delafossite copper indium oxide, Mo_In, 1/7 substitution by DFT (r2SCAN) → theoretical largest energy gap near the Fermi level 0.305 eV, theoretical occupied-unoccupied gap 0.305 eV
As4Ga8PSb3 (space group R3m), neutral V_Ga (site 7 of 8), 48-atom supercell by DFT (r2SCAN) → theoretical occupied-unoccupied gap 0.000 eV